DFT results

AlCuGd [P6<sub>3</sub>/mmc, no. 194]
functional: DFT (PBE)
ΔE<sub>f</sub>: -0.36 eV/atom

Cu<sub>6</sub>SeS<sub>5</sub> [Cm, no. 8]
functional: WC
remark: doubtful: it includes the strain energy of another functional's geometry
ΔE<sub>f</sub>: -0.22 eV/atom

beta-copper monoselenide
functional: DFT (PBEsol)
remark: doubtful: it includes the strain energy of another functional's geometry
ΔE<sub>f</sub>: -0.11 eV/atom
expt.: formation enthalpy -36.8 kJ/mol, or -0.1907 eV/atom (β, 298 K)

MgZnSiO4 [Imma]
functional: DFT (PBEsol)
ΔE<sub>f</sub>: -2.45 eV/atom

Ti<sub>4</sub>CaO<sub>8</sub> [R-3m, no. 166]
functional: optB88-vdW
remark: doubtful: it includes the strain energy of another functional's geometry
ΔE<sub>f</sub>: -3.26 eV/atom

AlIn<sub>5</sub>Pd<sub>3</sub> [P3m1, no. 156]
functional: DFT (PBEsol)
ΔE<sub>f</sub>: -0.42 eV/atom

TiMg<sub>2</sub>SiO<sub>6</sub> [R3, no. 146]
functional: r2SCAN+rVV10
ΔE<sub>f</sub>: -3.17 eV/atom

olivine LiFeAsO4 [Pnma]
functional: DFT-LDA
remark: not the ground state; doubtful: it includes the strain energy of another functional's geometry
ΔE<sub>f</sub>: -1.56 eV/atom

Sn2GeSi [R3m]
functional: DFT (PBEsol)
ΔE<sub>f</sub>: 0.07 eV/atom

AlGaIn2P4 [Pm, No. 6]
functional: DFT (PBE)
ΔE<sub>f</sub>: -0.37 eV/atom

TiVSi2 [Pmm2]
functional: DFT (PBEsol)
remark: doubtful: it includes the strain energy of another functional's geometry
ΔE<sub>f</sub>: -0.48 eV/atom

LaTi<sub>3</sub>B [Pm-3m, no. 221]
functional: MACE-MPA-0 (machine-learned potential)
ΔE<sub>f</sub>: 0.09 eV/atom

MoSi [P2<sub>1</sub>3, no. 198]
functional: TPSS
remark: doubtful: it includes the strain energy of another functional's geometry
ΔE<sub>f</sub>: -0.40 eV/atom

SnGeS<sub>2</sub>Se<sub>2</sub> [P3m1, no. 156]
functional: r2SCAN meta-GGA
remark: doubtful: it includes the strain energy of another functional's geometry
ΔE<sub>f</sub>: -0.27 eV/atom

GaInSTe [Pm, no. 6]
functional: r2SCAN meta-GGA
remark: doubtful: it includes the strain energy of another functional's geometry
ΔE<sub>f</sub>: -0.50 eV/atom

InAuH<sub>4</sub> [Cmmm, no. 65]
functional: DFT-LDA
remark: doubtful: it includes the strain energy of another functional's geometry
ΔE<sub>f</sub>: 0.22 eV/atom